Compound, Space group, Case, Theory, "Distance from In to its nearest atom (at the core, charge 0) [Å]", "Löwdin charge of In (at the core, charge 0) [e]", Distance of its best site from the core's centre (charge 0) [Å], Excess Voronoi volume of its best site in the clean core (charge 0) [%]
aluminum nitride, P63mc, "In_Al at the perfect basal screw dislocation, Burgers vector 1/3⟨11-20⟩, line along ⟨11-20⟩, core structure: shuffle set, in the middle of a six-membered ring, one defect per 12.4 Å of line", r²SCAN, 2.13, 1.01, 1.3, 3.4